Computed values

formula & symmetry & case & theory & remark & E$_{form}$ [eV] \\
\hline
Hf2 Se6 Zr1 & P$\bar{3}$m1, trigonal & neutral selenium vacancy (VSe) (site 1 of 3), 36-atom cell, from the pure elements & MACE-MPA-0+D3(BJ) (machine-learned potential) & - & 3.30 \\
Al1 Ga1 In2 O6 & P$\bar{6}$m2, hexagonal & neutral oxygen vacancy (VO) (next to 1 Al), 30-atom cell, from the pure elements & GGA-PBEsol & doubtful: it includes the strain energy of another functional's geometry & 4.73 \\
InGaAl2O6 & R3 & neutral In-on-Al antisite (site 2 of 2), 40-atom cell, from the pure elements & DFT-LDA & doubtful: it includes the strain energy of another functional's geometry & 4.42 \\
C3 Hf1 Ta2 & P$\bar{3}$m1, trigonal & neutral tantalum vacancy (VTa) (site 1 of 3), 48-atom cell, from the pure elements & DFT-LDA & doubtful: it includes the strain energy of another functional's geometry & 6.36 \\
In3AlAsSb3 & R3m & neutral As-on-In antisite (site 1 of 3), 32-atom cell, from the pure elements & PET-MAD-S 1.6 (machine-learned potential) & - & 0.33 \\
GeSi5 & Imm2 & neutral Ge vacancy, 30-atom cell, Ge-rich & TPSS & doubtful: it includes the strain energy of another functional's geometry & 3.42 \\
AlF3 & Pm-3m & neutral F vacancy, 32-atom cell, F-rich & SevenNet-0+D3(BJ) (machine-learned potential) & - & 6.23 \\
MnBi2Se4 & P-1 & neutral Mn-on-Bi antisite (6-fold site), 28-atom cell, from the pure elements & GGA-PBEsol & not the ground state & 0.49 \\
BaSnO3 & Cmmm & neutral Ba vacancy, under -1.2% of biaxial strain in the (110) plane, 30-atom cell, from the pure elements & MACE-MPA-0 (machine-learned potential) & - & 8.14 \\
FeB-type TiSi & Pnma, orthorhombic & neutral silicon self-interstitial (Si$_{i}$), 32-atom cell, Ti-rich & PET-OMat-S (machine-learned potential) & - & 5.22 \\
β-GaAlO$_{3}$ & - & neutral oxygen vacancy (VO) (next to 2 Al and 1 Ga), 30-atom cell, from the pure elements & GGA-PBE & - & 5.85 \\
Ge2Sb2Te5 & Cm & neutral Sb-on-Ge antisite (site 2 of 2), 36-atom cell, from the pure elements & GGA-PBEsol & - & -0.02 \\